First-principles data

Compound & Case & Theory & Remark & Result \\
\hline
otherwise saturated H/Si(110) surface & reaction Si2H5* + H* → SiH2* + SiH4(g) (elimination from an adsorbed fragment; the group's SiH3 leaves with the other site's H, and its Si atom bonds to that site) at two bonded surface atoms (Ge-Si2H5 and Ge-H), in-plane supercell area of 1.25 nm² & transition-state theory on r2SCAN+rVV10 & not checked against measurements; a lower path may exist & log₁₀[k(400 °C)/s⁻¹] for the barrier-crossing step -5.7; log₁₀[k(600 °C)/s⁻¹] for the barrier-crossing step -1.2; log₁₀[k(800 °C)/s⁻¹] for the barrier-crossing step 1.7; log₁₀[k(1000 °C)/s⁻¹] for the barrier-crossing step 3.7 \\
OH-terminated α-cristobalite SiO$_2$(101), 4.9 single SiOH/nm² & reaction O-SiMe2(NMe2)* + H2O + H2O → O-SiMe2(OH)* + HNMe2 + H2O (co-reactant's ligand exchange; following O-H* + SiMe2(NMe2)2 → O-SiMe2(NMe2)* + HNMe2; the grafted Si is bonded to one O of the surface), A = 1.63 nm² per surface cell & transition-state theory on rev-vdW-DF2//r2SCAN+rVV10 & r2SCAN+rVV10 missed its lab check on barriers & lg(k/s⁻¹), adsorbed state → TS, at 100 °C 2.5; lg(k/s⁻¹), adsorbed state → TS, at 200 °C 4.6; lg(k/s⁻¹), adsorbed state → TS, at 300 °C 6.0; lg(k/s⁻¹), adsorbed state → TS, at 400 °C 7.0 \\
clean silicon (001) surface with a 2×1 reconstruction & reaction SiH2Cl2(g) → SiHCl2* + H* (dissociative adsorption) at the two atoms of one dimer (bare Si and bare Si), A = 2.36 nm² per surface cell & transition-state theory on HSE06-D3(BJ)//r2SCAN+rVV10 & r2SCAN+rVV10 missed its lab check on barriers & lg(k/s⁻¹), adsorbed state → TS, at 800 °C 11.4; lg(k/s⁻¹), adsorbed state → TS, at 1000 °C 11.5 \\